formula	space group	system	method	maximum PF/τ at room temperature [×10¹⁰ W/(m K² s)]	maximum PF/τ at 600 K [×10¹⁰ W/(m K² s)]	maximum PF/τ at 900 K [×10¹⁰ W/(m K² s)]
Li₃AuO₃ (lithium gold oxide)	P4₂/mnm, No. 136	electron transport	r2SCAN + spin-orbit coupling	11	18	19